TASK run on oxygen vacancy (V_O) close to the interface between amorphous HfO2 and amorphous InGaZn4O7, interface 2, depth 2.9 Å into a-InGaZn4O7, CN(Ga) = 1, CN(Zn) = 3 (remark: one site in one model; shallow levels aren't counted; a lower structure may be missing) finished: stable charge across the gap of amorphous InGaZn4O7 = 2 e
HISS run on oxygen vacancy (V_O) close to the interface between amorphous Al2O3 and amorphous InGaZn4O7, at a depth of 3.0 Å in amorphous Al2O3 from interface 1, 3-fold coordinated by Al (remark: one site in one model; shallow levels aren't counted; the defect moves or rebonds away from this site; a lower structure may be missing) finished: stable charge across the gap of amorphous InGaZn4O7 = 2 e